Computed values

the bond scission of adsorbed CH2CO that gives CHCO* and H* on rhodium (111) was studied in rev-vdW-DF2 (remark: this method missed its lab check), where its activation barrier from the adsorbed reactant equals 0.50 eV and its energy of the transition state relative to the gas-phase reactant equals -1.28 eV. Within optB88-vdW//rev-vdW-DF2, the elementary step cyclo-CH(O)CHCHCHCH* → (Cp)* + O* over Ru(0001) (remark: the same calculation in rev-vdW-DF2 missed its lab check) is found to have an activation barrier from the adsorbed reactant of 0.22 eV.